Calculations on a (112̄0) slab of InPb [R3̄m, No. 166] (3.5 Å film) with RPBE yield a vacuum work function of 3.46 eV.
Calculations on an isolated sheet of GaInO₂ [R3m, No. 160] (4 layers) with PBE+D3(BJ) yield an energy of cleavage of 0.49 J/m^2.
Calculations on Pd substituting for Ni (6-fold site) in Hf4Ni7Ge6 [Im-3m] (7.14% Pd) with r²SCAN yield a unit-cell edge length a of 7.868 angstrom, an avg. dopant–NN distance (6 neighbors) of 2.558 angstrom and a volumetric strain based on volume per atom of 1.091 %.
With LDA, we obtain for TiSnS4 [Imma] a frequency of the lowest Γ-point optical mode (negative values denote imaginary frequencies) of -140.6 cm⁻¹.
Calculations on the neutral point defect V_S in CuGaSSe [Cc, No. 9] (under +0.75% of biaxial strain in the (001) plane ({001} on the underlying tetragonal axes), 32-atom cell, from the pure elements) with WC (remark: doubtful: it includes the strain energy of another functional's geometry) yield an E_form of 2.84 eV.
With LDA, we obtain for a (0 0 1) slab of reidite (zirconium(IV) silicate) [I4₁/a, No. 88] (10.5 Å film) (remark: doubtful: it includes the strain energy of another functional's geometry) a surface energy γ of 1.38 J/m^2.
Calculations on a neutral Pb vacancy in Au4PbBi [F-43m] (24-atom cell, from the pure elements) with GGA-PBE yield an E_form of 0.87 eV.
With GGA-PBEsol, we obtain for the neutral point defect V_Sr in SrSnO₃ (strontium tin oxide) [Imma, No. 74] (30-atom cell) a mean outward NN displacement Δr around the defect of 0.266 angstrom and a maximum displacement of a host atom from its unrelaxed position of 0.302 angstrom.
With GGA-PBE, we obtain for a (101̄0) slab of CN₂Ti₃ [P3̄m1, No. 164] (7.8 Å film) a vacuum work function of 3.80 eV.
With GGA-PBE, we obtain for a (1 1 0) slab of half-Heusler AuLuSn (9.3 Å film) (remark: doubtful: it includes the strain energy of another functional's geometry) a surface energy γ of 1.32 J/m^2.
With GGA-PBEsol, we obtain for Ni₂O₈SiTiZn₂ [Imm2, No. 44] an electron effective mass of 1.87 m_e.
Calculations on a (1 0 0) slab of Co₂Fe₃Pt [P2/m, No. 10] (12.6 Å film) with GGA-PBE yield a net spin moment of 2.04 μB/atom.
With GGA-PBEsol, we obtain for a neutral Al vacancy (site 3 of 5) in NiCuAl5 [R3m] (28-atom cell) a mean density of states in a window of roughly ±0.4 eV centred on EF of 0.410 states/eV per atom.
Calculations on the point defect S_Se (site 3 of 4) in MoSe₈W₃ [Pmm2, No. 25] (1 in 16) with PBE+D3(BJ) yield a unit-cell edge length a of 3.272 angstrom, a cell parameter along the b axis of 12.75 angstrom, a c of 5.667 angstrom, an avg. dopant–NN distance (3 neighbors) of 2.411 angstrom and a volumetric strain based on volume per atom of -0.716 %.
Calculations on a (0 0 1) slab of GePtRuSi [P2₁, No. 4] (14.8 Å film) with GGA-PBE yield a surface energy γ of 1.48 J/m^2.
With GGA-PBE, we obtain for a (001) film of Co (about 12 Å thick, with Cu for the outermost Co) a vacuum work function of 4.58 eV.
Calculations on a (112̄0) slab of CuCrS₂ (copper chromium disulfide) [R3m, No. 160] (3.5 Å film) with GGA-PBEsol yield a ⟨dNN⟩ of 2.213 angstrom, a geometric slab thickness excluding atomic radii of 2.140 angstrom and a shortest interatomic distance of 2.199 angstrom.
With GGA-PBEsol, we obtain for the neutral point defect Hᵢ in GaIn₂N₃ [Imm2, No. 44] (30-atom cell) a maximum displacement of a host atom from its unrelaxed position of 0.566 angstrom.
With GGA-PBE, we obtain for the point defect N_C (next to 4 Ta) in C₂SiTa [P6₃mc, No. 186] (1 in 24) a mean density of states in a window of roughly ±0.4 eV centred on EF of 0.276 states/eV per atom.
With MACE-MPA-0 (machine-learned potential), we obtain for the neutral point defect V_Te (site 1 of 2) in GaIn₂Te₃ [Immm, No. 71] (30-atom cell, from the pure elements) an E_form of 1.14 eV.
Calculations on the point defect Cu_Cd in CdMgO₄Zn₂ [Pm, No. 6] (1 in 4) with GGA-PBE yield a unit-cell edge length a of 5.392 angstrom, a cell parameter along the b axis of 3.327 angstrom, a c of 5.846 angstrom, an avg. dopant–NN distance (4 neighbors) of 2.014 angstrom and a volumetric strain based on volume per atom of -2.232 %.
With GGA-PBE, we obtain for InSn₂ [P2₁, No. 4] a formation energy of 0.05 eV atom⁻¹.
With BLYP, we obtain for a (1 1 0) slab of zinc-blende gallium mononitride [F4̄3m, No. 216] (9.7 Å film) a calculated Eg of 1.47 eV. Experimentally, bulk GaN (zincblende, F-43m) has a band gap of 3.23 eV (direct, modulated photoreflectance).
Calculations on GeSi₇Ta₂W₂ [Cm, No. 8] with GGA-PBEsol yield a formation energy of -0.44 eV atom⁻¹.